Relaxed structures from a DFT study of Y on B's site at the coherent twin boundary on (111) in BAs (F-43m); a rotation twin

They can include metastable forms, forms that only their symmetry keeps from distorting, and reference structures, such as a clean host or a free molecule. Many lattices were held, and may come from another functional. Learned potentials proposed many of the starting structures, and made any amorphous part.

A periodic cell with the fault and a point defect at one site (144 As, 143 B and 1 Y atoms), relaxed in r2SCAN:
288
Lattice="10.1538 -5.8623 0 0 11.7246 0 0 0 33.2042" pbc="T T T"
As 8.458 -2.942 2.037
As 3.382 -0.009 2.039
As 6.766 -0.01 2.039
As 10.152 -0.011 2.035
As 1.69 2.922 2.039
As 5.074 2.922 2.039
As 8.46 2.921 2.037
As 3.382 5.853 2.039
As 6.766 5.851 2.035
As 10.151 5.853 2.039
As 1.691 8.784 2.036
As 5.073 8.784 2.036
B 10.151 -3.918 2.726
B 5.074 -0.988 2.726
B 8.459 -0.988 2.723
B 3.382 1.944 2.727
B 6.767 1.944 2.726
B 1.69 4.875 2.727
B 5.074 4.875 2.727
B 8.459 4.874 2.723
B 0 7.804 2.718
B 3.382 7.806 2.726
B 6.764 7.803 2.718
B 1.69 10.737 2.726
As 10.149 -3.924 4.794
As 5.074 -0.995 4.794
As 8.459 -0.995 4.79
As 3.382 1.938 4.795
As 6.768 1.938 4.794
As 1.69 4.869 4.796
As 5.073 4.869 4.796
As 8.458 4.867 4.79
As 0.002 7.796 4.781
As 3.382 7.799 4.795
As 6.761 7.796 4.781
As 1.69 10.73 4.794
B 6.767 -1.981 5.469
B 10.15 -1.97 5.482
B 1.689 0.96 5.481
B 5.075 0.96 5.481
B 8.467 0.962 5.469
B 3.382 3.891 5.484
B 6.767 3.892 5.482
B 10.151 3.881 5.469
B 1.691 6.822 5.484
B 5.073 6.821 5.484
B 8.45 6.824 5.469
B 3.382 9.752 5.483
As 6.772 -1.992 7.53
As 10.152 -1.974 7.55
As 1.68 0.953 7.548
As 5.083 0.953 7.548
As 8.473 0.955 7.53
As 6.766 3.888 7.55
As 10.146 3.871 7.53
As 8.444 6.817 7.53
As 3.382 3.886 7.551
As 1.695 6.817 7.556
As 5.069 6.816 7.555
As 3.382 9.747 7.552
B 8.463 -2.959 8.237
B 3.382 -0.024 8.234
B 6.799 -0.043 8.187
B 1.686 2.913 8.238
B 5.078 2.913 8.239
B 8.455 2.903 8.237
B 0.004 5.842 8.244
B 6.76 5.842 8.244
B 10.119 5.819 8.187
B 1.689 8.771 8.243
B 5.076 8.771 8.243
B 3.382 5.838 8.255
As 8.461 -2.96 10.335
As 6.817 -0.052 10.251
As 3.382 -0.017 10.326
As 1.685 2.917 10.329
As 5.079 2.917 10.329
As 8.458 2.902 10.335
As 0.01 5.843 10.341
As 6.755 5.843 10.341
As 10.102 5.811 10.251
As 1.689 8.767 10.34
As 5.076 8.767 10.34
As 3.382 5.818 10.355
B 1.614 0.935 10.9
B 5.15 0.935 10.9
B 6.773 -1.983 11.024
B 10.148 -1.973 11.039
B 8.474 0.952 11.032
B 6.77 3.889 11.039
B 10.146 3.879 11.024
B 1.702 6.813 11.049
B 5.062 6.813 11.049
B 8.444 6.814 11.032
B 3.382 9.757 11.019
B 3.382 3.865 11.082
As 1.251 0.87 12.874
As 5.515 0.868 12.874
As 3.383 -1.952 13.086
As 6.797 -2.01 13.108
As 10.15 -1.952 13.118
As 8.547 0.964 13.122
As 6.768 3.91 13.117
As 10.123 3.852 13.108
As 1.718 6.812 13.126
As 5.047 6.812 13.127
As 8.372 6.826 13.122
As 3.382 3.76 13.173
B 10.004 -3.887 13.811
B 5.16 -1.004 13.765
B 8.467 -0.983 13.814
B 6.915 1.975 13.811
B 1.722 4.848 13.817
B 5.042 4.847 13.817
B 8.452 4.879 13.813
B 0.049 7.782 13.814
B 3.382 7.814 13.818
B 6.715 7.782 13.814
B 1.605 10.722 13.765
Y 3.383 1.003 14.169
As 6.76 -3.883 15.894
As 10.141 -3.881 15.9
As 8.468 -0.954 15.893
As 1.667 -0.934 15.9
As 5.098 -0.934 15.9
As 6.779 1.981 15.9
As 1.684 4.916 15.904
As 5.082 4.916 15.903
As 8.451 4.908 15.893
As 0.005 7.841 15.894
As 3.383 7.841 15.892
As 3.383 2.135 16.402
B 10.132 -5.828 16.597
B 5.066 -2.903 16.589
B 8.452 -2.903 16.596
B 6.786 0.035 16.597
B 8.467 2.96 16.596
B 0 5.895 16.599
B 3.383 5.886 16.596
B 6.765 5.895 16.599
B 1.699 8.822 16.588
B 3.383 0.047 16.697
B 1.604 3.022 16.717
B 5.161 3.022 16.717
As 10.147 -5.831 18.675
As 5.071 -2.898 18.672
As 8.453 -2.898 18.678
As 3.383 0.01 18.732
As 6.772 0.031 18.675
As 10.146 0.032 18.679
As 8.466 2.965 18.679
As 3.383 5.893 18.671
As 6.773 5.895 18.679
As 1.694 8.826 18.672
As 1.63 2.995 18.757
As 5.135 2.995 18.757
B 8.458 -4.851 19.367
B 3.382 -1.94 19.395
B 6.762 -1.924 19.364
B 10.112 -1.902 19.423
B 1.677 1.012 19.382
B 5.089 1.012 19.382
B 8.461 1.012 19.367
B 3.382 3.946 19.382
B 6.807 3.96 19.422
B 1.689 6.869 19.361
B 5.076 6.869 19.361
B 0.003 9.801 19.363
As 8.461 -4.857 21.441
As 6.765 -1.927 21.439
As 1.686 1.002 21.449
As 5.08 1.002 21.449
As 8.459 1.005 21.441
As 3.383 3.94 21.448
As 1.69 6.866 21.436
As 5.076 6.866 21.436
As 0.001 9.797 21.439
As 3.383 -1.939 21.456
As 10.131 -1.916 21.472
As 6.789 3.947 21.471
B 6.767 -3.883 22.127
B 10.147 -3.879 22.137
B 1.691 -0.955 22.134
B 5.075 -0.955 22.134
B 8.446 -0.944 22.147
B 3.383 1.98 22.129
B 6.772 1.983 22.137
B 10.153 1.98 22.127
B 1.686 4.914 22.134
B 5.079 4.914 22.134
B 8.473 4.918 22.147
B 3.383 7.834 22.135
As 6.767 -3.889 24.196
As 10.151 -3.889 24.202
As 1.69 -0.959 24.201
As 5.076 -0.959 24.201
As 8.452 -0.953 24.207
As 3.383 1.974 24.197
As 6.769 1.974 24.202
As 10.153 1.974 24.196
As 1.69 4.907 24.2
As 5.076 4.907 24.2
As 8.468 4.909 24.207
As 3.383 7.832 24.2
B 5.075 -2.915 24.887
B 8.458 -2.912 24.889
B 0.002 0.02 24.895
B 3.383 0.018 24.886
B 6.764 0.02 24.895
B 10.15 0.019 24.888
B 1.69 2.95 24.886
B 5.076 2.951 24.886
B 8.462 2.951 24.889
B 3.383 5.88 24.891
B 6.77 5.882 24.888
B 1.691 8.81 24.887
As 5.075 -2.92 26.977
As 8.459 -2.92 26.978
As 0 0.012 26.981
As 3.383 0.011 26.976
As 6.765 0.012 26.981
As 10.151 0.012 26.977
As 1.69 2.943 26.976
As 5.075 2.943 26.976
As 8.461 2.942 26.978
As 3.383 5.873 26.979
As 6.768 5.874 26.977
As 1.69 8.804 26.977
B 6.767 -3.898 27.67
B 10.152 -3.897 27.671
B 1.692 -0.967 27.671
B 5.074 -0.967 27.67
B 8.459 -0.967 27.67
B 3.383 1.965 27.669
B 6.767 1.965 27.67
B 10.152 1.964 27.67
B 1.69 4.895 27.67
B 5.076 4.895 27.669
B 8.46 4.896 27.67
B 3.383 7.827 27.67
As 6.767 -3.904 29.734
As 10.152 -3.904 29.734
As 1.691 -0.973 29.734
As 5.075 -0.973 29.734
As 8.46 -0.973 29.734
As 3.383 1.958 29.733
As 6.767 1.959 29.734
As 10.152 1.958 29.734
As 1.69 4.889 29.734
As 5.075 4.889 29.734
As 8.46 4.889 29.734
As 3.383 7.821 29.734
B 8.46 -4.882 30.42
B 3.383 -1.951 30.421
B 6.767 -1.951 30.421
B 10.152 -1.951 30.421
B 1.691 0.98 30.421
B 5.075 0.98 30.42
B 8.46 0.98 30.42
B 3.383 3.911 30.42
B 6.768 3.911 30.42
B 10.153 3.911 30.421
B 1.691 6.842 30.42
B 5.075 6.842 30.42
As 6.767 -1.957 32.488
As 10.152 -1.957 32.487
As 1.69 0.974 32.488
As 5.074 0.974 32.488
As 8.459 0.974 32.488
As 3.382 3.905 32.488
As 6.767 3.905 32.487
As 10.152 3.906 32.488
As 1.69 6.837 32.488
As 5.074 6.836 32.487
As 8.459 6.836 32.488
As 3.383 9.768 32.487
B 8.459 -2.935 33.174
B 3.383 -0.004 33.175
B 6.767 -0.004 33.175
B 10.152 -0.005 33.173
B 1.69 2.928 33.175
B 5.075 2.927 33.175
B 8.46 2.927 33.174
B 3.383 5.858 33.175
B 6.767 5.857 33.173
B 10.152 5.859 33.175
B 1.691 8.79 33.174
B 5.074 8.79 33.174

A periodic cell with the fault and a point defect at one site (144 As, 143 B and 1 Y atoms), relaxed in r2SCAN:
288
Lattice="10.1538 -5.8623 0 0 11.7246 0 0 0 33.2042" pbc="T T T"
As 10.146 -5.856 2.039
As 5.067 -2.923 2.035
As 8.454 -2.924 2.036
As 3.376 0.006 2.039
As 6.761 0.006 2.039
As 10.145 0.005 2.036
As 1.684 2.937 2.039
As 5.068 2.937 2.039
As 8.451 2.937 2.035
As 3.376 5.868 2.039
As 6.761 5.87 2.037
As 1.683 8.799 2.037
B 6.76 -3.898 2.718
B 10.145 -3.901 2.726
B 1.683 -0.971 2.726
B 5.068 -0.97 2.727
B 8.452 -0.97 2.726
B 3.375 1.961 2.727
B 6.76 1.961 2.727
B 10.141 1.959 2.718
B 1.682 4.892 2.726
B 5.068 4.892 2.726
B 8.451 4.892 2.723
B 3.375 7.824 2.723
As 6.754 -3.893 4.781
As 10.139 -3.898 4.794
As 1.678 -0.97 4.794
As 5.063 -0.967 4.796
As 8.447 -0.967 4.795
As 3.37 1.964 4.795
As 6.754 1.963 4.795
As 10.134 1.961 4.781
As 1.677 4.895 4.794
As 5.064 4.896 4.794
As 8.446 4.895 4.79
As 3.37 7.827 4.79
B 8.438 -4.871 5.469
B 3.37 -1.946 5.482
B 6.754 -1.943 5.484
B 10.138 -1.944 5.483
B 1.677 0.986 5.481
B 5.062 0.987 5.484
B 8.445 0.986 5.484
B 3.37 3.919 5.481
B 6.756 3.918 5.482
B 10.137 3.91 5.469
B 1.669 6.854 5.469
B 5.068 6.856 5.469
As 3.368 -1.943 7.55
As 1.666 0.982 7.548
As 3.368 3.929 7.548
As 6.752 3.918 7.55
As 10.127 3.907 7.53
As 1.663 6.864 7.53
As 5.065 6.864 7.53
As 8.426 6.854 7.53
As 6.752 -1.938 7.555
As 10.134 -1.942 7.551
As 5.058 0.989 7.552
As 8.439 0.985 7.555
B 5.063 -2.915 8.243
B 8.442 -2.92 8.243
B 3.367 0.007 8.239
B 10.135 0.013 8.243
B 1.672 2.944 8.233
B 5.063 2.944 8.239
B 8.441 2.936 8.243
B 3.364 5.913 8.187
B 6.743 5.874 8.237
B 10.1 5.856 8.187
B 1.67 8.812 8.237
B 6.748 0.013 8.254
As 5.066 -2.911 10.341
As 8.438 -2.918 10.339
As 3.37 0.003 10.329
As 10.131 0.015 10.339
As 1.678 2.94 10.326
As 5.067 2.943 10.329
As 8.439 2.931 10.341
As 10.085 5.845 10.251
As 3.365 5.932 10.251
As 6.743 5.876 10.335
As 1.668 8.81 10.335
As 6.731 0.022 10.355
B 1.618 0.933 10.9
B 3.386 3.995 10.9
B 6.753 -1.93 11.049
B 10.142 -1.947 11.019
B 8.433 0.98 11.049
B 6.754 3.921 11.039
B 10.125 3.908 11.033
B 8.434 6.849 11.025
B 1.67 6.859 11.025
B 5.063 6.865 11.033
B 3.366 9.777 11.039
B 5.039 0.999 11.082
As 1.38 0.65 12.874
As 3.511 4.342 12.874
As 6.76 -1.916 13.126
As 8.424 0.966 13.126
As 10.099 3.838 13.122
As 0.002 3.906 13.086
As 6.772 3.908 13.118
As 8.398 6.842 13.108
As 1.658 6.893 13.108
As 5.11 6.921 13.122
As 3.386 9.768 13.118
As 4.948 1.052 13.174
B 10.089 -3.97 13.765
B 6.765 -3.847 13.814
B 8.46 -0.977 13.818
B 5.06 -0.93 13.817
B 6.72 1.944 13.817
B 10.098 1.926 13.814
B 8.453 4.881 13.813
B 1.712 4.972 13.765
B 5.169 5.002 13.811
B 3.383 7.825 13.813
B 1.637 10.609 13.811
Y 2.56 2.43 14.17
As 6.794 -3.916 15.894
As 5.1 -1 15.903
As 8.483 -0.99 15.892
As 0.026 1.911 15.9
As 6.799 1.944 15.903
As 1.742 4.882 15.9
As 5.106 4.88 15.9
As 8.477 4.865 15.893
As 0.018 7.796 15.894
As 3.409 7.812 15.893
As 1.71 10.723 15.9
As 3.541 1.862 16.401
B 5.106 -2.947 16.599
B 8.491 -2.939 16.588
B 6.79 -0.013 16.596
B 8.489 2.911 16.599
B 0.02 5.838 16.589
B 3.424 5.86 16.597
B 6.798 5.853 16.596
B 1.713 8.771 16.596
B 0.02 11.689 16.597
B 3.42 -0.121 16.717
B 1.733 2.906 16.697
B 5.198 2.959 16.717
As 8.492 -2.946 18.672
As 6.796 -0.017 18.672
As 1.701 2.924 18.732
As 8.492 2.918 18.679
As 0.027 5.84 18.672
As 3.414 5.849 18.675
As 6.802 5.849 18.679
As 1.718 8.769 18.679
As 5.102 8.771 18.679
As 0.025 11.703 18.675
As 3.409 -0.085 18.757
As 5.162 2.95 18.757
B 8.49 -4.898 19.363
B 6.794 -1.972 19.361
B 1.715 0.946 19.382
B 5.109 0.956 19.382
B 8.488 0.961 19.361
B 0.012 3.899 19.394
B 3.421 3.901 19.382
B 6.834 3.914 19.423
B 1.716 6.818 19.363
B 5.108 6.821 19.367
B 0.029 9.75 19.367
B 3.41 9.708 19.423
As 8.486 -4.898 21.439
As 6.792 -1.97 21.436
As 1.711 0.958 21.449
As 5.104 0.959 21.448
As 8.485 0.962 21.436
As 3.409 3.898 21.449
As 1.714 6.821 21.439
As 5.101 6.822 21.441
As 0.025 9.756 21.441
As 0.013 3.899 21.455
As 6.813 3.906 21.472
As 3.407 9.731 21.472
B 5.1 -0.997 22.134
B 8.477 -0.988 22.135
B 0.019 1.941 22.134
B 3.407 1.939 22.128
B 6.796 1.941 22.134
B 1.711 4.872 22.134
B 5.104 4.873 22.137
B 8.497 4.879 22.147
B 0.022 7.801 22.127
B 3.406 7.786 22.147
B 6.792 7.802 22.127
B 1.715 10.727 22.137
As 5.096 -0.99 24.2
As 8.475 -0.986 24.2
As 0.016 1.943 24.2
As 3.402 1.943 24.197
As 6.789 1.942 24.2
As 1.708 4.875 24.2
As 5.095 4.875 24.202
As 8.486 4.879 24.207
As 0.017 7.805 24.196
As 3.401 7.796 24.207
As 6.786 7.805 24.196
As 1.709 10.735 24.202
B 8.476 -2.941 24.887
B 0.019 -0.008 24.895
B 3.401 -0.012 24.886
B 6.784 -0.01 24.891
B 1.708 2.921 24.886
B 5.094 2.92 24.886
B 8.479 2.922 24.888
B 3.4 5.847 24.895
B 0.014 5.852 24.887
B 6.787 5.853 24.888
B 1.708 8.78 24.889
B 5.093 8.78 24.888
As 8.471 -2.938 26.977
As 0.011 -0.005 26.981
As 3.395 -0.007 26.976
As 6.779 -0.006 26.978
As 1.702 2.924 26.976
As 5.087 2.924 26.976
As 8.472 2.925 26.977
As 0.009 5.856 26.977
As 3.394 5.854 26.981
As 6.779 5.857 26.978
As 1.702 8.786 26.978
As 5.087 8.786 26.977
B 6.778 -3.914 27.67
B 1.702 -0.983 27.67
B 5.086 -0.983 27.669
B 8.47 -0.983 27.669
B 0.009 1.949 27.67
B 3.394 1.948 27.668
B 6.779 1.949 27.669
B 1.7 4.879 27.67
B 5.087 4.879 27.67
B 8.471 4.88 27.67
B 0.009 7.81 27.67
B 3.393 7.81 27.67
As 6.773 -3.91 29.734
As 1.696 -0.979 29.734
As 5.08 -0.979 29.733
As 8.465 -0.979 29.733
As 0.004 1.953 29.734
As 3.388 1.952 29.733
As 6.773 1.953 29.733
As 1.695 4.883 29.734
As 5.081 4.883 29.734
As 8.465 4.884 29.734
As 0.003 7.815 29.734
As 3.388 7.815 29.734
B 8.464 -4.886 30.42
B 3.387 -1.955 30.42
B 6.772 -1.955 30.42
B 1.695 0.976 30.42
B 5.08 0.976 30.42
B 8.464 0.976 30.42
B 0.003 3.907 30.42
B 3.387 3.907 30.42
B 6.772 3.907 30.42
B 1.695 6.838 30.42
B 5.079 6.838 30.42
B 0.003 9.77 30.42
As 8.459 -4.883 32.488
As 3.382 -1.951 32.487
As 6.767 -1.952 32.487
As 10.152 -1.952 32.487
As 1.69 0.979 32.488
As 5.074 0.979 32.488
As 8.459 0.979 32.487
As 3.382 3.91 32.488
As 6.766 3.91 32.487
As 10.151 3.91 32.487
As 1.69 6.841 32.488
As 5.074 6.842 32.487
B 10.151 -5.859 33.175
B 5.073 -2.927 33.173
B 8.459 -2.928 33.174
B 3.381 0.003 33.175
B 6.766 0.003 33.175
B 10.15 0.002 33.174
B 1.689 2.934 33.175
B 5.074 2.934 33.175
B 8.457 2.934 33.173
B 3.381 5.865 33.175
B 6.766 5.865 33.174
B 1.689 8.796 33.174

A periodic cell with the fault and a point defect at one site (144 As, 143 B and 1 Y atoms), relaxed in r2SCAN:
288
Lattice="10.1538 -5.8623 0 0 11.7246 0 0 0 33.2042" pbc="T T T"
Y 3.384 1.952 1.737
As 3.383 -0.518 2.038
As 1.245 3.187 2.039
As 5.523 3.188 2.039
As 8.377 -2.92 2.067
As 6.771 -0.003 2.068
As 10.1 0.065 2.067
As 8.545 2.943 2.066
As 3.384 5.863 2.068
As 6.821 5.927 2.067
As 10.151 5.859 2.068
As 1.661 8.713 2.067
As 5.107 8.713 2.066
B 10.003 -3.913 2.777
B 5.155 -1.106 2.777
B 8.453 -0.974 2.758
B 6.919 1.949 2.777
B 8.469 4.889 2.758
B 1.62 5.016 2.777
B 5.148 5.015 2.777
B -0.001 7.815 2.764
B 3.384 7.806 2.758
B 6.769 7.815 2.763
B 1.613 10.618 2.777
As 3.384 1.953 4.679
As 10.141 -3.91 4.837
As 5.083 -0.988 4.837
As 8.456 -0.975 4.833
As 6.781 1.952 4.836
As 1.687 4.896 4.837
As 5.081 4.896 4.837
As 8.465 4.887 4.833
As -0.001 7.816 4.835
As 3.384 7.811 4.833
As 6.768 7.816 4.835
As 1.684 10.737 4.837
B 6.771 -1.958 5.529
B 10.148 -1.952 5.516
B 1.714 0.99 5.48
B 5.054 0.989 5.48
B 8.465 0.976 5.529
B 3.384 3.882 5.48
B 6.774 3.911 5.516
B 10.151 3.904 5.529
B 1.689 6.843 5.529
B 5.078 6.843 5.529
B 8.457 6.839 5.529
B 3.384 9.764 5.516
As 3.384 -1.954 7.587
As 6.772 -1.954 7.594
As 1.694 0.978 7.56
As 5.076 0.978 7.56
As 8.463 0.975 7.594
As 0 3.908 7.587
As 3.385 3.907 7.561
As 6.769 3.908 7.587
As 10.151 3.908 7.594
As 1.693 6.842 7.595
As 5.076 6.842 7.594
As 8.46 6.838 7.594
B 5.077 -2.929 8.282
B 8.463 -2.931 8.282
B 0.004 0.003 8.275
B 3.385 0.005 8.264
B 6.765 0.003 8.275
B 1.696 2.929 8.264
B 5.073 2.929 8.264
B 8.46 2.931 8.282
B 0.001 5.862 8.282
B 3.385 5.858 8.275
B 6.768 5.862 8.282
B 1.693 8.795 8.282
As 5.077 -2.93 10.373
As 8.463 -2.93 10.373
As 0.003 0.002 10.368
As 3.386 0.003 10.361
As 6.768 0.002 10.368
As 1.695 2.931 10.362
As 5.076 2.931 10.361
As 8.462 2.932 10.373
As 0.002 5.862 10.373
As 3.386 5.861 10.368
As 6.77 5.863 10.373
As 1.694 8.795 10.373
B 8.463 -4.885 11.066
B 3.385 -1.951 11.065
B 6.77 -1.952 11.066
B 1.695 0.979 11.062
B 5.076 0.979 11.062
B 8.462 0.977 11.066
B 0.003 3.908 11.065
B 3.386 3.907 11.062
B 6.768 3.908 11.064
B 1.694 6.84 11.066
B 5.077 6.84 11.066
B 0.001 9.773 11.066
As 8.463 -4.884 13.134
As 3.386 -1.951 13.133
As 6.77 -1.952 13.133
As 1.694 0.979 13.131
As 5.077 0.979 13.131
As 8.462 0.978 13.133
As 0.002 3.909 13.133
As 3.386 3.909 13.131
As 6.769 3.909 13.133
As 1.694 6.84 13.134
As 5.078 6.841 13.133
As 0.001 9.772 13.133
B 6.77 -3.907 13.823
B 1.693 -0.975 13.823
B 5.078 -0.975 13.823
B 8.463 -0.976 13.823
B 0.002 1.955 13.823
B 3.385 1.955 13.822
B 6.769 1.955 13.823
B 1.694 4.886 13.823
B 5.077 4.886 13.823
B 8.462 4.886 13.823
B 0.001 7.818 13.823
B 3.386 7.818 13.823
As 6.77 -3.907 15.894
As 1.693 -0.976 15.894
As 5.077 -0.975 15.894
As 8.462 -0.976 15.894
As 0.001 1.955 15.894
As 3.385 1.955 15.894
As 6.769 1.955 15.894
As 1.693 4.886 15.894
As 5.077 4.886 15.894
As 8.462 4.886 15.894
As 0.001 7.818 15.894
As 3.385 7.818 15.894
B 5.077 -2.93 16.585
B 8.462 -2.93 16.585
B 0 0.001 16.585
B 3.385 0.001 16.585
B 6.77 0.001 16.585
B 1.693 2.932 16.585
B 5.077 2.932 16.585
B 8.462 2.932 16.585
B 0.001 5.863 16.585
B 3.385 5.864 16.585
B 6.769 5.863 16.585
B 1.692 8.795 16.585
As 5.077 -2.93 18.657
As 8.462 -2.931 18.656
As 0 0 18.657
As 3.385 0.001 18.656
As 6.769 0.001 18.657
As 1.693 2.932 18.657
As 5.077 2.932 18.656
As 8.462 2.932 18.657
As 0 5.863 18.656
As 3.385 5.863 18.657
As 6.769 5.863 18.656
As 1.692 8.794 18.657
B 8.461 -4.885 19.347
B 3.385 -1.954 19.347
B 6.769 -1.954 19.347
B 1.692 0.977 19.347
B 5.077 0.978 19.347
B 8.462 0.977 19.347
B 0 3.909 19.347
B 3.385 3.909 19.347
B 6.769 3.909 19.347
B 1.692 6.84 19.347
B 5.077 6.84 19.347
B 0 9.771 19.347
As 8.461 -4.885 21.419
As 3.384 -1.954 21.418
As 6.769 -1.954 21.419
As 1.692 0.977 21.419
As 5.076 0.977 21.419
As 8.461 0.977 21.419
As 0 3.908 21.418
As 3.385 3.908 21.419
As 6.769 3.908 21.418
As 1.692 6.839 21.419
As 5.077 6.839 21.419
As 0 9.771 21.419
B 6.769 -3.908 22.11
B 1.693 -0.977 22.109
B 5.076 -0.977 22.109
B 8.461 -0.977 22.11
B 0 1.954 22.109
B 3.384 1.954 22.109
B 6.769 1.954 22.109
B 1.692 4.884 22.109
B 5.077 4.885 22.109
B 8.461 4.885 22.109
B 0 7.816 22.11
B 3.384 7.816 22.11
As 6.769 -3.909 24.18
As 1.693 -0.977 24.179
As 5.076 -0.977 24.179
As 8.461 -0.977 24.18
As 0 1.954 24.179
As 3.384 1.954 24.18
As 6.768 1.954 24.179
As 1.692 4.884 24.179
As 5.077 4.884 24.179
As 8.461 4.885 24.18
As 0 7.816 24.18
As 3.384 7.816 24.18
B 5.077 -2.931 24.871
B 8.462 -2.933 24.872
B 0.001 0.001 24.868
B 3.384 0 24.872
B 6.767 0 24.868
B 1.692 2.93 24.873
B 5.076 2.93 24.872
B 8.46 2.93 24.871
B 0.001 5.862 24.872
B 3.384 5.86 24.868
B 6.768 5.862 24.872
B 1.692 8.794 24.872
As 8.461 -2.932 26.965
As 0.003 0.001 26.958
As 3.384 0 26.967
As 6.765 0.001 26.958
As 1.693 2.93 26.967
As 5.076 2.93 26.966
As 8.461 2.93 26.965
As 0 5.861 26.965
As 3.384 5.857 26.958
As 6.769 5.861 26.965
As 1.692 8.792 26.965
As 5.076 8.792 26.965
B 6.769 -3.909 27.661
B 1.692 -0.975 27.661
B 5.077 -0.976 27.661
B 8.455 -0.974 27.651
B 0.002 1.952 27.661
B 3.385 1.953 27.667
B 6.767 1.952 27.661
B 1.694 4.883 27.661
B 5.075 4.883 27.661
B 8.468 4.888 27.651
B 0 7.815 27.661
B 3.384 7.808 27.651
As 10.153 -3.905 29.732
As 5.073 -0.981 29.731
As 8.449 -0.971 29.713
As 3.384 1.953 29.741
As 6.77 1.957 29.731
As 1.688 4.883 29.732
As 5.081 4.883 29.731
As 8.474 4.891 29.714
As 0 7.815 29.729
As 3.384 7.8 29.713
As 6.769 7.815 29.729
As 1.695 10.743 29.731
B 8.464 -4.884 30.419
B 6.766 -1.954 30.419
B 10.133 -1.943 30.397
B 1.697 0.978 30.431
B 5.072 0.978 30.431
B 8.458 0.978 30.419
B 3.385 3.901 30.431
B 6.79 3.919 30.397
B 1.692 6.834 30.419
B 5.077 6.834 30.419
B 3.384 9.745 30.397
B 0.003 9.771 30.419
As 8.461 -4.88 32.492
As 6.762 -1.959 32.492
As 10.11 -1.931 32.456
As 1.67 0.963 32.518
As 5.098 0.963 32.518
As 8.461 0.983 32.492
As 3.384 3.932 32.518
As 6.812 3.932 32.456
As 1.685 6.834 32.492
As 5.083 6.834 32.492
As 3.384 9.718 32.456
As 0.006 9.766 32.492
B 8.445 -2.93 33.19
B 3.384 -0.108 33.176
B 6.785 -0.011 33.2
B 10.143 0.011 33.19
B 8.477 2.932 33.19
B 1.6 2.983 33.177
B 5.168 2.983 33.177
B 3.384 5.879 33.201
B 6.779 5.874 33.19
B 10.138 5.852 33.201
B 1.686 8.776 33.19
B 5.082 8.776 33.189
